Q: What does r²SCAN molecular dynamics give for a primary knock-on tungsten atom in tungsten disulfide (2H polytype, bonded to 6 S, 150-atom cell at 0 K, r2SCAN+rVV10 lattice, recoil about 3° off [10$\bar{1}$0] and 65° from a bonded neighbour, impact parameter 1.4 Å to the W atom 2.8 Å ahead)?
A: The greatest distance of the primary recoil atom from its original site for an initial kinetic energy of 32.6 eV is 2.57 Å, the greatest distance of the primary recoil atom from its original site for an initial kinetic energy of 35.7 eV is 3.00 Å, the greatest distance of the primary recoil atom from its original site for an initial kinetic energy of 42.8 eV is 3.06 Å, the greatest distance of the primary recoil atom from its original site for an initial kinetic energy of 51.4 eV is 3.52 Å, the greatest distance of the primary recoil atom from its original site for an initial kinetic energy of 61.6 eV is 3.84 Å and the greatest distance of the primary recoil atom from its original site for an initial kinetic energy of 74 eV is 4.08 Å.